DFT results

1. SiAsSe (space group P2/m): r²SCAN+rVV10 density 3.96 g/cm³, cohesive energy 3.77 eV/atom
2. LiSb<sub>3</sub>O<sub>8</sub> (space group P2<sub>1</sub>/c): the study of doping limits (r²SCAN, against HSE06's band edges) p-type doping limit above the valence-band top 1.59 eV, n-type doping limit below the conduction-band bottom -1.24 eV
3. Pb<sub>2</sub>NiF<sub>6</sub> (space group P4<sub>2</sub>/ncm): r²SCAN+U+rVV10 net magnetic moment 0.00 μB per atom
4. NaSr<sub>3</sub>SbO<sub>6</sub> (space group C2/c), (10-1) surface plane: r2SCAN meta-GGA surface energy 0.85 J/m²